DFT results

At the HSE06-D3(BJ)//r2SCAN+rVV10 with a ωB97M-V cluster correction level, the etch step (*O)3Si(OCH3) + HF(g) + H2O(g) → (*O)2SiF(OCH3) + *OH + H2O(g) (HF breaking the Si-O back bond, with H2O as the proton's relay) on α-cristobalite SiO2(101) with 4.9 single silanols per nm² (1.63 nm² cell) (remark: r2SCAN+rVV10 missed its lab check on barriers) shows a forward barrier from the adsorbed state of 1.20 eV and an E(TS) − E(separated reactants) of -0.12 eV.

At the HSE06 ΔSCF on r2SCAN geometries level, an O atom (of a hydroxyl; neighbours Zn at 1.99 Å (which has 4 O), Zn at 2.00 Å (4 O), In at 2.32 Å (4 O); H at 0.972 Å; 0.97 Å from the defect) at interstitial H (charge -1; as a hydroxyl; nearest metals Zn at 2.3 Å, Zn at 2.5 Å, Zn at 2.6 Å, In at 2.7 Å and Ga at 3.3 Å) in amorphous form of InGaZnO₄ (remark: a learned potential made the glass; it may ionize in a larger cell; metals trap two of the electrons, and in HSE06 such forms are almost never as stable as charge +1; without the cell's charged background, about 0.2 eV higher per unit of positive charge) shows a core-electron binding energy shift ΔCEBE of O 1s from the O mean in the defect-free film of 0.92 eV.